Calculated properties

HSE06 hybrid DFT gives a hydrogen interstitial neighboring titanium at the hafnium position (H_i–Ti_Hf) in hafnium dioxide (HfO2) (No. 29) (ground-state structure at each charge state q) (remark: not checked against measurements) a (0/1+) defect level above the top of the valence band of 3.37 eV, a pressure coefficient of the energy separation from the VBM up to the (+1/0) level of 18 meV/GPa and a ∂(E_CBM − ε(+1/0))/∂P of -9 meV/GPa.